compound & system & theory & remark & C 1s core ionization energy (relative to the vacuum level of the surface with no adsorbate, calibrated using one experimental peak) [eV] \\
\hline
hydroxylated α-quartz SiO$_2$(0001) (9.7 geminal OH/nm²) & C atom (in C12H31N4W; bonded to 3 H and N; C-N 1.47 Å; one of 2 alike) of reacted W(NtBu)2(NMe2)2 (turned into C12H31N4W (with H from the slab, on O)), coverage 0.70 per nm² & HSE06 ΔSCF on r2SCAN+rVV10 geometries & its lab check passed, but had no case like this; other products may be lower & 291.21 \\